LaIn2BiTe4 in P2/m, +2.4% biaxial strain in the (001) plane by SevenNet-l3i5 (machine-learned potential) → V/N 37 A^3/atom